First-principles data

transition-state theory with Eckart tunneling on r2SCAN-D4//ωB97X-D3(BJ) (ωB97X-V for some structures) gives the gas-phase reaction Ru(tmm)(CO)2 + C6H5OH → RuH(OC6H5)(tmm)(CO)2 (second reactant: a molecular model of a phenolic hydroxyl; surface modeled: an oxidised carbon mask, or a resist; tmm: trimethylenemethane) (remark: not checked against measurements; in ωB97M-V at 300 °C it's limited by the product's own Gibbs energy, so only an upper bound; a species has a lower, rearranged form; a lower saddle may exist; needs a change of spin, so may be far slower; a species is a high-lying triplet, not what would really form) a log10 of the rate constant in cm³ molecule⁻¹ s⁻¹ (100 °C, singlet path, high-pressure limit) of -28.1, a log10 of the rate constant in cm³ molecule⁻¹ s⁻¹ (200 °C, singlet path, high-pressure limit) of -25.1, a log10 of the rate constant in cm³ molecule⁻¹ s⁻¹ (300 °C, singlet path, high-pressure limit) of -23.0 and a log10 of the rate constant in cm³ molecule⁻¹ s⁻¹ (400 °C, singlet path, high-pressure limit) of -21.6.